Calculated properties

the aqueous cleavage of the Si-P bond of Si(OH)3-PH2 (a cluster model of phosphorus-doped silicon) by HF, 3 further explicit waters, etchant at 1 mol/L, associative path / PBE0-D3(BJ)/SMD//B3LYP-D4 (remark: this method missed its lab check) / ΔGRC relative to isolated reactants (T = 25 °C) 15.1 kJ mol⁻¹ / free energy of TS1 with respect to the isolated reactants at 25 °C (Si–F formation with 2 H transfers) 60.8 kJ mol⁻¹ / ΔG(INT) vs. separated reactants (adduct, 25 °C) 36.5 kJ mol⁻¹ / free energy of the second transition state (Si–P bond breaking and hydrogen transfer) with respect to the isolated reactants at 25 °C 47.4 kJ mol⁻¹ / free energy of the product complex with respect to the isolated reactants at 25 °C -78.1 kJ mol⁻¹
non-crystalline InGaZnO4 carrying 6.9 OH per nm² of surface, C atom (in C12H33N4Zr; bonded to 3 H and N; one of 4 alike) of reacted Zr(NEtMe)4 (turned into C12H33N4Zr (with H from the slab, on Ga and O)), adsorbed at an areal density of 0.43/nm² / HSE06 ΔSCF on r2SCAN+rVV10 geometries (remark: its lab check passed, but had no case like this; one small patch, and a learned potential made the glass; the surface is metastable, as it has a lower form; other products may be lower) / BE(C 1s) relative to E_vac of the surface prior to adsorption (single-line experimental calibration) 289.96 eV
a-Ga2O3, O atom (bonded to 2 Ga; 3.96 Å from the defect) at interstitial H (charge +1; as a hydroxyl; nearest metals Ga at 2.5 Å, Ga at 2.5 Å, Ga at 2.8 Å, Ga at 2.9 Å and Ga at 3.2 Å) / r2SCAN (remark: not checked against measurements; a learned potential made the glass; includes a lasting rearrangement of the glass; without the cell's charged background, about 0.2 eV higher per unit of positive charge; with the core hole its sign may differ) / initial-state contribution to the O 1s binding energy shift from the average over O atoms in the defect-free film 0.17 eV / defect-induced initial-state shift in the O 1s binding energy of the same atom -0.09 eV
fluorinated (111) surface of cubic bixbyite In2O3, 3.4 F atoms/nm², ligand transfer F* + BCl3 → Cl* + BFCl2, which hands Cl to a top In atom (originally bonded to 3 O and 3 F), 1.78 nm² surface cell / RPBE//r2SCAN+rVV10 (remark: not checked against measurements) / energy of the most stable bound configuration located relative to reactants at infinite separation -1.23 eV / ΔE_rxn from the most strongly bound state found to the separated products 0.51 eV
fluorinated m-HfO2(-111) at a coverage of 18.3 F atoms nm⁻², Cl atom (bonded to Al; one of 2 alike) of intact adsorbed AlCl3, adsorbed at an areal density of 0.76/nm² / PBEsol ΔSCF on r2SCAN+rVV10 geometries (remark: not checked against measurements; the surface is metastable, as it has a lower form; a bond of the surface opens) / Cl 2p3/2 XPS chemical shift referenced to the Cl atom bonded to Al in the free AlCl3 molecule -0.77 eV
β-Si3N4(0001) functionalized with NH2 at 6.0/nm² and NH at 6.0/nm², band of the twist of NH2 bonded to two Si (mixed with the Mo-N stretch of N bonded to Mo and Si; one mode per cell) at the reacting site before the step N-MoF5* + N2H4 → N-MoF4(NHNH2)* + HF (earlier: MoF6 binds at N-H and loses F as HF; one surface proton had also moved), cell area 1.5 nm² / PBEsol (remark: not checked against measurements; rough, from few k-points) / sum of the two in-plane components of the infrared intensity per cell 160 km/mol
Ga3AlP4 [P-43m], Ge incorporated on the P sublattice, alloy with an ordered atomic arrangement / DD-RSH-CAM (remark: this method missed its lab check on levels) / zero-phonon line for electron capture in charge state 0 1.81 eV / dFC (electron capture, initial charge state 0) 0.32 eV / average phonon energy for electron capture in charge state 0 37 meV / lower bound on the Huang–Rhys factor S for electron capture in charge state 0 8.6 / classical CC-diagram barrier to nonradiative electron trapping by a defect of charge 0 1.70 eV / emission peak energy for radiative electron capture in charge state 0 1.48 eV
antiparallel bilayer of CdI2-type ZnBr2 on GaSe in AbbA AcB stacking, stacking listed bottom to top, anions in uppercase, layers strained to a common in-plane lattice constant / rev-vdW-DF2 (remark: not checked against measurements) / potential step (top vacuum minus bottom vacuum) 29.9 mV
polar o-phase (Pca21) Hf0.5Zr0.5O2 (111) layer between two grounded Ir (111) contacts, 6 cation planes thick, ordered alloy, fcc Ir strained to fit the film, abrupt single-domain model, polarization counted from cubic fluorite, polarized from bottom to top, with one O vacancy just under cation plane 2 from the bottom (by its place in the cubic fluorite), on a site that is fourfold in the bulk, one per 45 Å², neutral cell / LDA on r2SCAN+rVV10 geometries (remark: not checked against measurements; includes a local reversal of the film's polarization) / vacancy formation energy E_f (O2 reference at 0 K, no correction) 4.43 eV
Si3N4 on (001) silicon, N atom (bonded to 3 Si at 1.75 to 1.78 Å; 2.4 Å from the defect's centre; 1.7 Å into the amorphous Si3N4 from the interface) at an N vacancy (charge +1; 1.6 Å into the amorphous Si3N4 from the interface) in a stack / HSE06 ΔSCF (remark: atoms' shifts narrowly missed their lab check; one small model of the interface) / N 1s core-level shift (CLS) referenced to the same atom in the defect-free cell 0.46 eV
amorphous In-Ga mixed oxide with a molar In-to-Ga ratio of 1:2, In atom (with a share of the trapped electrons; neighbours O at 2.17, 2.19, 2.20 and 2.25 Å; nearest metal In at 2.94 Å; 1.91 Å from the defect) at an O vacancy holding one H (charge -1; as H on metal; the missing O was bonded to 2 In and 1 Ga; nearest metals In at 1.9 Å, In at 1.9 Å, Ga at 1.9 Å, In at 3.3 Å and Ga at 3.5 Å) / r2SCAN (remark: a learned potential made the glass; metals trap two of the electrons, and in HSE06 such forms are almost never as stable as charge +1) / change in s-orbital occupation in the atomic sphere relative to the same atom in the defect-free structure 0.10
lithium-doped cubic rocksalt ZnO (4.17% of cation sites) with a compensating oxygen deficiency of 2.08% of the O sites, zero external stress, random alloy modelled by one Zn46Li2O47 SQS / PBEsol (remark: the same calculation in r2SCAN+rVV10 missed its lab check) / ΔE relative to wurtzite 188.2 meV per formula unit
Ir(111) slab with a p(2×2) array of O adatoms in threefold fcc positions (¼ monolayer), surface Ir atom (bonded to 9 Ir, and to Br of the adsorbate; 1.2 Å below the adsorbate-free surface's top heavy atom; one of 5 alike) beside reacted TiBr4 (split into Br3Ti (on Ir and O) and Br (on Ir)), adsorbed at an areal density of 0.98/nm² / r2SCAN ΔSCF on r2SCAN+rVV10 geometries (remark: its lab check passed, but had no case like this; other products may be lower) / Ir 4f7/2 BE (vs. EF, one-point calibration to experiment) 60.48 eV / binding energy offset of the iridium 4f7/2 photoemission peak from the substrate's own peak -0.33 eV / initial-state contribution to the substrate-referenced iridium 4f7/2 binding-energy shift -0.38 eV / final-state contribution to the Ir 4f7/2 core-level shift relative to the substrate peak 0.05 eV
Ti5Si3 [P63/mcm], B migration by the interstitial mechanism, in the fastest direction, along [001], under 1 bar each of B2H6 and H2, as if the solution stayed dilute and no compound formed / r2SCAN+rVV10 + harmonic transition-state theory on rescaled r2SCAN geometries and vibrations (remark: not checked against measurements; beyond the dilute limit, so only a formal value) / log10 permeability in atoms/(m·s) at 100 °C 5.7 / log10 permeability in atoms/(m·s) at 400 °C 15.5 / log10 permeability in atoms/(m·s) at 800 °C 20.1
quartz (silica) [P3_221], S incorporated on the O sublattice paired with Sn incorporated on the Si sublattice, energetically preferred configuration in each charge state / DD-r2SCAN (remark: the supercell may bias an open shell's anisotropy; not checked against measurements) / rate of change of the formation energy with equibiaxial tensile strain in (001), charge -1, Fermi level at the top of the valence band -205 meV/% / strain sensitivity of the defect formation energy under [100] uniaxial tensile stress, signed minimum over orientations (q = -1, Fermi level at VBM) -119 meV/% / strain coefficient of the formation energy (tension positive) for uniaxial loading along [100] with free lateral relaxation, most positive over orientations, charge -1, Fermi level at EV -39 meV/%
defect complex of an oxygen vacancy and an added selenium atom near the a-SiO2/a-InGaZnO4 heterointerface, distance from interface 1 into the amorphous InGaZnO4: 0.8 Å / HSE06 (remark: one site in one model; a lower structure may be missing; includes a wider rearrangement of the stack; not checked against measurements) / passivation reaction energy (negative if exothermic) exchanging atoms with trigonal Se (Fermi level at mid-gap of amorphous InGaZnO4) 0.63 eV / passivation reaction energy ΔE (reactant H2Se, product H2, negative if exothermic), EF at amorphous InGaZnO4 midgap 0.62 eV
Ge(100)-(2×1):Cl with one Cl on each dimer atom, etch step (*Ge)2(*GeCl)GeCl + Br(g) → (*Ge)2GeBrCl + *GeCl• (Br• breaking the Ge-Ge dimer bond), 1.28 nm² surface cell / RPBE//r2SCAN+rVV10 (remark: not checked against measurements; without the halogen atom's spin-orbit coupling) / initial-state adsorption energy E_ads (negative values indicate binding) 0.28 eV / product energy with respect to the separated reactants -0.45 eV
pair of W(110) electrodes separated by amorphous Al2O3, model's 4 W atoms bonded to eight W and one O in the electrode in a stack / PBEsol on r2SCAN geometries (remark: atoms' shifts narrowly missed their lab check; one small model of the interface; the stack has a lower, rebuilt form) / mean initial-state W 4f BE shift vs. the mean BE inside the electrode -0.02 eV / minimum initial-state contribution to the W 4f binding-energy shift, measured from the mean line inside the electrode -0.14 eV / maximum W 4f initial-state CLS with respect to the average line position in the electrode interior 0.14 eV
amorphous Ga-Zn oxide (Ga:Zn = 1:1), Ga atom (bonded to 4 O at 1.83 to 1.86 Å) (the lower in coupling of 2 such), defect-free, quenched sample 6 / LAK on r2SCAN geometries (remark: such values missed their lab check; a learned potential made the glass) / nuclear quadrupole coupling constant C_Q of ⁷¹Ga -8.7 MHz
the gas-phase ion-pair formation e⁻ + Cr(CO)4(PMe3) → Cr(CO)4⁻ + PMe3⁺ + e⁻ / PBE0-D3(BJ)//ωB97X-D3(BJ) (remark: not checked against measurements) / thermodynamic energy threshold E_thr at 0 K 7.80 eV
amorphous In-Ga-Zn oxide (In:Ga:Zn = 10:1:1), O atom (bonded to 2 In, 1 Ga and 1 Zn; to 3 In and 1 Ga without the defect; 2.18 Å from the defect) at an O vacancy (charge 0; the missing O was bonded to 2 Ga and 1 Zn; nearest metals Ga at 1.5 Å, Ga at 1.7 Å, Zn at 2.1 Å, Ga at 3.2 Å and In at 3.5 Å) / r2SCAN (remark: such values missed their lab check; a learned potential made the glass; it may ionize in a larger cell) / ¹⁷O quadrupole coupling C_Q (eQV_zz/h) 2.86 MHz / asymmetry ηQ of the quadrupole coupling tensor 0.68
amorphous Si2N2O, reaction Si-N + H2S → Si-SH + H-N of one molecule with one Si-N bond, at one 1.69 Å bond picked as typical, with the attacked Si bonded to 3 N and 1 O, and the leaving N to 3 Si at angles of 121° and 139° to the bond, in the product / r2SCAN+rVV10 (remark: a learned potential made the glass; other bonds change too; the attacked bond doesn't fully break) / Bader atomic charge Q of the attacked silicon centre 3.03 e / Bader charge q(N) of the leaving atom -2.10 e / Bader charge of the molecule-derived S -0.77 e / QTAIM charge of the transferred H atom 0.48 e
interstitial Re in amorphous TaN, relaxed from the largest voids, site-averaged / RPBE on r2SCAN geometries (remark: the same calculation in r2SCAN missed its lab check; a learned potential made the glass; the glass settled further at some sites; an estimate, as the glass settled further at some sites; single hops understate the barrier to diffusion) / saddle-point energy of the lowest-barrier hop relative to bulk Re 3.43 eV
bare GaAs(110), C atom (bonded to 3 H and Al; C-Al 1.97 Å) of intact adsorbed AlMe2Cl, coverage 0.74 per nm² / PBEsol ΔSCF on r2SCAN+rVV10 geometries (remark: its lab check passed, but had no case like this) / BE(C 1s) relative to E_vac of the surface prior to adsorption (single-line experimental calibration) 288.20 eV